Calculated properties

When Y3RhIn5 intermetallic (P-62m) is calculated with r2SCAN meta-GGA, the Bader partial charge averaged over Y sites is 1.60 e, the Bader partial charge averaged over Rh sites is -1.40 e and the Bader partial charge averaged over In sites is -0.68 e. We ran r2SCAN+U on VZnP2O7 (P21/c) and found that its energy above the convex hull is 14 meV atom⁻¹ and its mass per unit volume is 3.90 g/cm3. We ran r2SCAN meta-GGA on LaCuPF (P4/nmm) and found that its 400–700 nm absorption cross section per volume of a sphere in water in the small-particle limit is 9.3 μm²/μm³ and its 700–1350 nm absorption cross section per volume of a sphere in water in the small-particle limit is 1.5 μm²/μm³. When Ag2Cr3TaS8 (P2221) is calculated with r2SCAN meta-GGA, the nearest-neighbour bond length d(Cr–S) is 2.37 Å, the nearest-neighbour bond length d(Ta–S) is 2.37 Å and the nearest-neighbour bond length d(Ag–S) is 2.41 Å.